BPtV (space group Cmcm), (100) surface plane, 9.3 Å slab by r2SCAN => surface formation energy 2.93 J/m^2
ScSiZr (space group P4/nmm), neutral Si vacancy defect (Vac_Si), cell size N_atoms = 24 by PBEsol => mean density of states in a window of roughly ±0.4 eV centred on EF 0.904 states/eV per atom